MnLaSbO in #129 by HSE06 -> theoretical energy gap 1.22 eV
MgCuSn in F-43m, wavelength: 633, thickness: 10 by PBEsol -> redness (a*) -3, b* -31, chroma in the L*a*b* color space 31, solar absorptivity of a planar surface 33 %, daylight transmittance at a film thickness of 10 nm 41 %, width of the spectral range with hyperbolic behavior 0.00 eV
ScVO₈Se₂ in #14 by r²SCAN -> κL along a at room temperature (BTE, r2SCAN) 1.70 W/(m·K), κL along b at room temperature (r2SCAN, phonon BTE) 1.30 W/(m·K), lattice thermal conductivity along [001] at room temperature obtained by solving the BTE with r2SCAN force constants 1.32 W/(m·K), phonon mean-free-path at a normalised accumulated thermal conductivity of 0.5 at room temperature (Peierls–Boltzmann equation, r²SCAN) 15.7 nm, isotopically pure average lattice thermal conductivity at room temperature (r2SCAN, BTE) 1.45 W/(m·K), proportion of heat-carrying phonon scattering due to four-phonon interactions in an r2SCAN BTE calculation at room temperature 24.1 %
In₃MgSr₄ in #166, start: PBEsol by G0W0 from PBEsol -> PBEsol+G0W0 quasiparticle lifetime of electrons 2 eV above the Fermi level 5.0 fs, electron inelastic mean free path at 2 eV (G0W0 on top of PBEsol) 1.5 nm, G0W0/PBEsol hot-hole lifetime at 2 eV 2.4 fs, PBEsol+G₀W₀ inelastic mean free path (IMFP) of 2 eV holes 1.3 nm, electron inelastic mean free path at 5 eV (G0W0 on top of PBEsol) 0.6 nm